Zr5C4 (space group R-3m, rhombohedral) | GAM | calculated band gap 0.00 eV
C4H6N2S2Sn (space group Pmmn, orthorhombic), under 3 GPa | LDA | calculated band gap 3.42 eV